DFT results

MgAl2O4 spinel [Fd-3m], Ru on Mg's site by DD-RSH-CAM (remark: the carriers may be the host's own; a charge may not be stable; a further charge may be stable) => highest thermodynamically stable charge state 4 e
ordered Ga₀.₅Al₀.₅Sb [P4̄m2], Se atom occupying a Sb lattice site (Se_Sb), alloy with ordered site occupancies by DD-RSH-CAM (remark: this method missed its lab check) => highest thermodynamically stable charge state 1 e, lowest value of q among the stable charge states 0.00 e